| Formula | Case | Functional | Remark | Ruthenium 3d5/2 electron binding energy below the Fermi level after calibration against a single experimental peak [eV] | ΔBE(Ru 3d5/2) vs. the substrate peak [eV] | Ru 3d5/2 XPS shift due to initial-state effects, measured from the substrate's own peak [eV] | Final-state relaxation term in BE(Ru 3d5/2) − BE(substrate Ru 3d5/2) [eV] |
|---|---|---|---|---|---|---|---|
| uncovered (0001) face of ruthenium | surface Ru atom (bonded to 9 Ru, and to F of the adsorbate; level with the adsorbate-free surface's top heavy atom; one of 4 alike) beside intact adsorbed MoF6, surface concentration Γ = 0.99 nm⁻² | r2SCAN ΔSCF on r2SCAN+rVV10 geometries | its lab check passed, but had no case like this; at best metastable, as a reacted form is lower | 279.77 | -0.22 | -0.14 | -0.08 |